Compound; Case; Functional; Remark; Result
Na substituting for Ti in amorphous Ti38B25N37; mean across local environments, one per site; RPBE on r2SCAN geometries; "not checked against measurements; a learned potential made the glass; some hops don't start from their lowest state; only 1 site gave a value; sites were chosen for an easy hop of the host's atom"; "binding energy with an adjacent titanium vacancy, positive when binding is favorable 0.06 eV; vacancy-mediated migration barrier into an adjacent Ti vacancy 0.15 eV; difference in vacancy-mediated diffusion activation energy from Ti self-diffusion, taken as barrier difference less vacancy binding energy -1.42 eV"
In on Ti's site in amorphous Ti42Si8N50; mean over sites; RPBE on r2SCAN geometries; "not checked against measurements; a learned potential made the glass; some hops differ from the host atom's; sites were chosen for an easy hop of the host's atom"; binding energy with an adjacent titanium vacancy, positive when binding is favorable 0.39 eV
Nb substituting for Ti in amorphous Ti35Al15N50; mean across local environments, one per site; DFT-r2SCAN; "not checked against measurements; a learned potential made the glass; sites were chosen for an easy hop of the host's atom"; "binding energy with an adjacent titanium vacancy, positive when binding is favorable 0.10 eV; vacancy-mediated migration barrier into an adjacent Ti vacancy 0.62 eV; difference in vacancy-mediated diffusion activation energy from Ti self-diffusion, taken as barrier difference less vacancy binding energy 0.00 eV"
Nb on Ti's site in amorphous Ti42Si8N50; mean over sites; RPBE on r2SCAN geometries; "not checked against measurements; a learned potential made the glass; sites were chosen for an easy hop of the host's atom"; "binding energy with an adjacent titanium vacancy, positive when binding is favorable 0.04 eV; vacancy-mediated migration barrier into an adjacent Ti vacancy 1.20 eV"
Ir substituting for Ti in amorphous Ti47N33O20; mean across local environments, one per site; DFT-r2SCAN; "not checked against measurements; a learned potential made the glass; some hops don't start from their lowest state; only 2 sites gave a value; sites were chosen for an easy hop of the host's atom"; "binding energy with an adjacent titanium vacancy, positive when binding is favorable -0.01 eV; difference in vacancy-mediated diffusion activation energy from Ti self-diffusion, taken as barrier difference less vacancy binding energy 0.19 eV"
Y on Ti's site in amorphous Ti47N33O20; mean over sites; DFT-r2SCAN; "not checked against measurements; a learned potential made the glass; sites were chosen for an easy hop of the host's atom"; "binding energy with an adjacent titanium vacancy, positive when binding is favorable 0.38 eV; vacancy-mediated migration barrier into an adjacent Ti vacancy 0.46 eV; difference in vacancy-mediated diffusion activation energy from Ti self-diffusion, taken as barrier difference less vacancy binding energy -0.85 eV"